Calculations on a titanium atom occupying a copper lattice site (TiCu) in cubic Cu3AsS4 (P-43m) (1-in-12 replacement) with r²SCAN yield an energy of substitution of -2.46 eV.